Simulation summary

## SrNdZnTaO₆ (F4̄3m)
MACE-MPA-0 (machine-learned potential) results
remark: not the ground state
volume: 13.0 Å³ per atom

## ilmenite MgSnO₃
DFT-LDA results
volume: 11.0 Å³ per atom

## Sr₂TiCoO₆ (P4/mmm)
DFT (PBEsol) results
magnetic moment: 0.16 μB per atom

## InBP₂ (R3m)
DFT (r2SCAN) results
remark: doubtful: so small a gap may close between the k-points
theoretical band gap: 0.06 eV

## LuNi₂Si₂ (I4/mmm), (001) in-plane biaxial strain of -1%
PET-MAD-S 1.6 (machine-learned potential) results
lowest optical phonon at the zone centre (negative if imaginary): 128.6 cm⁻¹

## NaAgLi₂H₈N₄ (C2)
PBE+D3(BJ) results
theoretical band gap: 2.29 eV

## MoS₂, two-dimensional crystal
DFT (PBE) results
remark: doubtful
hole mass (harmonic mean over directions): 3.111 m_e

## AgAuI₂ (P3m1)
PET-OMAD-S (machine-learned potential) results
elastic constant C44: 4.71 GPa
Poisson's ratio (Hill average): 0.430
longitudinal speed of sound in a polycrystal: 2.599 km/s
transverse speed of sound in a polycrystal: 0.908 km/s
elastic Debye temperature: 95.82 K